crystal & symmetry & functional & refr. index & birefringence Δn \\
\hline
cubic Cs2RbAlF6 & Fm-3m, cubic & r2SCAN, of the electrons alone, at long wavelengths & 1.476 & 0.000 \\
NaAuTe & Pnma & r2SCAN, of the electrons alone, at long wavelengths & 2.533 & 0.701 \\
triclinic Lu3GaZr2F20 & P1, triclinic & r2SCAN, of the electrons alone, at long wavelengths & 1.457 & 0.031 \\
monoclinic Zn2Si2O3(PO4)2 & C2, monoclinic & r2SCAN, of the electrons alone, at long wavelengths & 1.536 & 0.014 \\